2H-MoTe₂ (space group No. 194), Sn-on-Mo substitution by DFT-HSE06 => nearest-neighbour Sn–Te distance, charge state +1 2.86 Å, off-centre displacement of the Sn atom at charge +1 0.07 Å, nearest-neighbour Sn–Te distance, charge state 0 2.85 Å, off-centre displacement of the Sn atom at charge 0 0.10 Å, nearest-neighbour Sn–Te distance, charge state -1 2.84 Å, off-centre displacement of the Sn atom at charge -1 0.10 Å
P3̅m1 HfS₂ with Nb at 3.1×10²⁰ cm⁻³ on 2.08% of Hf sites, bulk layered crystal, periodic array of neutral dopants, at the undoped r2SCAN+rVV10 lattice, site symmetry 2/m, no spin-orbit coupling by LAK on r²SCAN+rVV10 geometries (remark: not checked against measurements; another form is close in energy, and other methods may prefer it; other states lie between the host-like edges) => calculated Δ(EC − EV) on doping for the host-like band edges -0.014 eV
4H-SiC slab with a bare (112̄0) face, surface Si atom (bonded to 3 C, and to N of the adsorbate; level with the adsorbate-free surface's top heavy atom) beside intact adsorbed pyridine, surface concentration Γ = 0.93 nm⁻² by r²SCAN on r²SCAN+rVV10 geometries => ground-state q_Bader(Si) 2.87 e, Bader charge on Si in the core-hole state, including the charge of the hole 2.17 e
uncovered (110) face of tantalum, Cl atom (bonded to 3 Ta of the surface; one of 4 alike) of reacted MoCl5 (split into Mo (on Ta) and 5 × Cl (on Ta)), surface concentration Γ = 0.81 nm⁻² by r²SCAN+rVV10 (remark: other products may be lower) => shortest Cl–Ta bond length to the surface 2.53 Å, longest adsorbate–surface Cl–Ta bond 2.68 Å, z − z(top heavy atom of the adsorbate-free surface) 2.0 Å
monoclinic HfO₂, Nb-on-Hf substitution adjacent to an O vacancy, charge +2, spin 1/2, on the O site with 3 Hf at a mean 2.08 Å, about C1 symmetry, nucleus: O with 3 Hf at 2.17 to 2.24 Å and 1 Nb at 2.18 Å, 2.18 Å from the atom with the most spin by PBEsol on HSE06 geometries => isotropic ¹⁷O hyperfine constant A_iso -6.20 MHz, ¹⁷O anisotropic hfi parameter (A∥ − a)/2 -2.13 MHz, CQ(¹⁷O) 0.66 MHz, Voronoi atomic spin population ρ 0.017 electrons
O monovacancy close to the am-SiO₂/beta-Ga₂O₃(2̄01) heterointerface, 0.4 Å into the amorphous SiO2 from interface 1, total charge +1, reaction: H in the O vacancy → the vacancy + H on a nearby anion by DFT-HSE06 (remark: one path at one site in one model; an end point may not be fully relaxed; the climb out of an intermediate well exceeds this barrier; more than one step, with one saddle converged; the products have a lower arrangement; not checked against measurements) => ETS − EFS 0.25 eV
an NbOI2-type monolayer of NbOFCl (F above, Cl below), uniform polarization reversal at fixed lattice, s is the path length over all atoms by r²SCAN+rVV10 (remark: not checked against measurements) => energy relative to the start at s = 0.05 Å 1.7 meV per 8-atom cell, energy relative to the start at s = 0.11 Å 6.0 meV per 8-atom cell, energy relative to the start at s = 0.15 Å 4.0 meV per 8-atom cell, energy relative to the start at s = 0.18 Å 1.5 meV per 8-atom cell, energy relative to the start at s = 0.21 Å 0.9 meV per 8-atom cell
a 4-atom In cluster on bare GaAs(110), lowest flat-lying form by r²SCAN+rVV10 (remark: the flat form isn't level) => minimum In-In interatomic distance in the cluster 2.99 Å, distance to the nearest surface Ga atom 2.79 Å, net Bader charge of the cluster 1.16 e, net Hirshfeld spin moment of the cluster 0.0 Bohr magnetons, cluster/support interaction energy with the isolated cluster kept at its adsorbed geometry (positive for attraction) 5.27 eV
atomic I on Co–Si-terminated CoSi(100) in the presence of 3.4 adsorbed CH₂CHCH₂ per nm², A = 1.17 nm² by r²SCAN+rVV10//rev-vdW-DF2 (remark: the same calculation in rev-vdW-DF2 missed its lab check on clean surfaces; the slab's lower magnetic state isn't used) => adsorbate binding energy (negative = attractive) -2.83 eV, E_ads − E_ads(clean surface), positive if weaker -0.04 eV
SiO₂ (amorphous, 4.1 surface OH per nm²), Cl atom (in Cl3Mo; bonded to Mo; accepting an H bond from O; one of 3 alike) of the adsorbed product of the step O-H* + O-MoCl4* → (O)2MoCl3* + HCl (earlier: MoCl5 binds at O-H and loses Cl as HCl), surface concentration Γ = 0.69 nm⁻² by HSE06 ΔSCF on r²SCAN+rVV10 geometries (remark: its lab check passed, but had no case like this; one small patch, and a learned potential made the glass; the surface is metastable, as it has a lower form; the product may have lower forms) => Cl 2p3/2 core-level binding energy (CLBE, from the surface's pre-adsorption vacuum level, aligned to one measured peak) 204.96 eV
the reaction CH3OH* → CH2OH* + H* on Ir(211) precovered with 1.6 acac per nm², 1.82 nm² cell, acac: acetylacetonate by harmonic transition-state theory on optB88-vdW//rev-vdW-DF2 (remark: the same calculation in rev-vdW-DF2 missed its lab check on clean surfaces' barriers; the layer has a lower arrangement that the search missed; the layer rearranges into a higher form than its reference, and a lower one may exist; the search may have missed a lower arrangement of the layer; any barrier to entering the layer is left out) => log10(reaction probability per collision from the gas) at 300 °C, site blocking by the layer ignored -0.6
reactant complex of the gas-phase ligand exchange AlH(CH3CH(CH3)O)(CH3) + AlH3 → AlH2(CH3CH(CH3)O) + AlH2(CH3), singlet spin state by r²SCAN-D4//ωB97X-D3(BJ) (remark: not checked against measurements) => enthalpy relative to the separated reactants at 298 K -198.3 kJ/mol
W(110), with half a layer of O in threefold hollows (2×1), after adsorbing 3.5 Cl per nm², 1.13 nm² cell by r²SCAN+rVV10 (remark: from a provisional projection) => mean ICOHP per Cl–W bond, added Cl with 3 W neighbours -2.06 eV, mean Cl-W bond order (ICOBI) for added Cl bonded to 3 W 0.29
(0001) face of ruthenium with 25% of its hcp hollows filled by oxygen in a 2×2 superstructure, C atom (bonded to 3 H and N) of intact adsorbed HNEtMe, surface concentration Γ = 0.99 nm⁻² by RPBE ΔSCF on r²SCAN+rVV10 geometries (remark: its lab check passed, but had no case like this) => EB(C 1s) (EF = 0, calibrated to one experimental line) 285.45 eV
gas-phase protolysis PtH(MeCp)(CH3)2 + H2 → PtH2(MeCp)(CH3) + CH4 by ωB97M-V//ωB97X-D3(BJ) => transmission coefficient κ (Eckart tunneling, highest TS, 100 °C) 1.9, transmission coefficient κ (Eckart tunneling, highest TS, 200 °C) 1.4, transmission coefficient κ (Eckart tunneling, highest TS, 300 °C) 1.3, transmission coefficient κ (Eckart tunneling, highest TS, 400 °C) 1.2
zinc-blende GaP, Sn-on-P substitution, spin magnetic moments of 2 and 1 μB in charge states +1 and 0, respectively by DFT-r2SCAN (remark: the spin is unsure; such energies were too low in their lab check) => vertical emission energy for radiative capture of an electron by the defect in charge state +1 1.60 eV, vertical optical ionization energy, hole to the valence band, initial charge state +1 0.25 eV
Ga₂O₃ in the amorphous phase, O atom (bonded to 3 Ga at 1.79 to 2.19 Å), non-defective cell, melt-quench realization 7 by LAK on r²SCAN geometries (remark: such values missed their lab check; a learned potential made the glass; the sign means little, as η is near 1) => C_Q (e²qQ/h) of ¹⁷O 3.96 MHz
amorphous In-Zn-O with In:Zn = 1:1, In atom (bonded to 6 O; 3.73 Å from the defect) at an O vacancy with one H 2.2 Å away (charge -1; as H on metal; the missing O was bonded to 2 In and 1 Zn; the metals nearest to the vacant site are In at 1.6 Å, In at 1.8 Å, Zn at 2.3 Å, In at 3.2 Å and In at 3.3 Å) by HSE06 on r²SCAN geometries (remark: such values missed their lab check, which had only other elements; a learned potential made the glass; the structure isn't a minimum in HSE06; it may ionize in a larger cell; metals trap two of the electrons, and in HSE06 such forms are almost never as stable as charge +1) => ¹¹⁵In quadrupole coupling C_Q (eQV_zz/h) 249 MHz
α-PbO2-type TiO2 with 3 Sb for Ti and 1 Li for Ti in 16 formula units, lowest arrangement found, stress-free, space group C2 by r²SCAN+rVV10 (remark: not checked against measurements; the α-PbO2-type cell's phonons weren't tested) => min(a, b, c) 4.564 Å, median of the lattice constants a, b and c 4.941 Å, lattice constant along the longest crystallographic axis 5.533 Å, volume per f.u. 31.19 Å^3, maximum ionic displacement relative to the ideal sites 0.15 Å
the first transition state in the aqueous cleavage of the Si-P bond of Si(OH)3-PH2 (a cluster model of phosphorus-doped silicon) by water, 3 further explicit waters, in pure water, associative path; at this point: Si-O forms by ωB97M-V/SMD//B3LYP-D4 => Si(central)–P(leaving) Wiberg index 0.90, IAO charge on the central Si atom 1.62 e, charge of the departing P atom in the intrinsic atomic orbital basis -0.19 e, Wiberg bond order of the Si–O bond being formed 0.19
Si-N bond-breaking reaction in wet etching of silicon nitride by aqueous F⁻ (cluster model SiF₃-N(SiH₃)₂), 1 extra explicit H2O, 1 M etchant, associative mechanism by ωB97M-V/SMD//B3LYP-D4 (remark: this method missed its lab check; with so few waters the separated reactants lie too high, so the etchant seems too reactive) => reactant complex (RC) electronic energy relative to infinitely separated reactants -11.6 kJ/mol, electronic energy of transition state 1 (silicon–fluorine bond formation) referenced to the infinitely separated reactants -11.3 kJ/mol, electronic energy of the first intermediate (adduct) relative to the separated reactants -129.8 kJ/mol, electronic energy at the second saddle point (forming Si···O bond) with the separated reactants taken as zero -103.4 kJ/mol, electronic energy of the second intermediate (adduct) relative to the isolated reactants -112.1 kJ/mol, relative electronic energy of TS3 (H transfer, separated reactants set to zero) -60.8 kJ/mol
Si₃N₄(0001) (beta phase) with surface concentrations of 6.0 × 10¹⁴ F/cm² and 6.0 × 10¹⁴ NH/cm², ligand transfer F* + In(CH3)3 → CH3* + InF(CH3)2, which hands CH3 to a top Si atom (originally bonded to 3 N and 1 F), cell area 1.50 nm² by transition-state theory on ωB97M-V//r²SCAN+rVV10 with a CCSD(T) cluster correction (remark: r2SCAN+rVV10 missed its lab check on barriers; a higher saddle may lie on the way) => log10 of the rate of passing over the activation barrier in s⁻¹ per available site, gas reactant at 1 Torr, 150 °C -17.7, log10 of the rate of passing over the activation barrier in s⁻¹ per available site, gas reactant at 1 Torr, 250 °C -14.6, log10 of the rate of passing over the activation barrier in s⁻¹ per available site, gas reactant at 1 Torr, 350 °C -12.4, common logarithm of the elementary-step rate constant in s⁻¹ at 150 °C, referenced to the adsorbed state -11.5, common logarithm of the elementary-step rate constant in s⁻¹ at 250 °C, referenced to the adsorbed state -7.2, common logarithm of the elementary-step rate constant in s⁻¹ at 350 °C, referenced to the adsorbed state -4.3
gaseous ZrCl4(thf), name: tetrachloro(tetrahydrofuran)zirconium by binary-encounter-Bethe (BEB) theory on G0W0 levels//ωB97X-D3(BJ) (remark: not checked against measurements) => σ_max (total electron-impact ionization) 30.1 Å², electron kinetic energy at the ionisation cross-section peak (E_peak) 72 eV
In-Ga-Zn oxide (amorphous, 3:2:1 metal atomic ratio), O atom (bonded to 3 In at 2.00 to 2.07 Å), non-defective cell, melt-quench realization 5 by LAK on r²SCAN geometries (remark: such values missed their lab check; a learned potential made the glass) => C_Q (e²qQ/h) of ¹⁷O 5.64 MHz